crystal, case, method, remark, "F 1s binding energy (referenced to the vacuum level of the adsorbate-free surface, calibrated to one measured line) [eV]"
amorphous SiO2 with 4.1 OH per nm², "F atom (in BF2; bonded to B; one of 2 alike) of reacted BF3 (split into BF2 (on O) and F (on Si)), coverage 0.69 per nm²", PBEsol ΔSCF on r2SCAN+rVV10 geometries, "its lab check passed, but had no case like this; one small patch, and a learned potential made the glass; the surface is metastable, as it has a lower form; other products may be lower", 693.06
"Al2O3(0001) (α phase, clean surface)", "F atom (in F5Mo; bonded to Mo; one of 2 alike) of the adsorbed product of the step MoF6 → MoF5* + F*, coverage 0.73 per nm²", PBEsol ΔSCF on r2SCAN+rVV10 geometries, "its lab check passed, but had no case like this; the product may have lower forms; less sure, as electrons probably drifted into a level that the hole pulls down", 689.63
bare monoclinic HfO2(-111), "F atom (bonded to 3 Hf of the surface) of reacted F2 (split into 2 × F (on Hf)), coverage 0.76 per nm²", PBEsol ΔSCF on r2SCAN+rVV10 geometries, "its lab check passed, but had no case like this; other products may be lower", 689.33
"Si(100)-(2×1), with one F on each dimer atom", "surface F atom (bonded to Ga of the adsorbate; 1.1 Å below the adsorbate-free surface's top heavy atom) beside reacted GaEt3 (split into C4H10FGa (with F from the slab, with no bond to the surface) and C2H5 (on Si)), coverage 0.85 per nm²", HSE06 ΔSCF on r2SCAN+rVV10 geometries, "its lab check passed, but had no case like this; other products may be lower", 689.92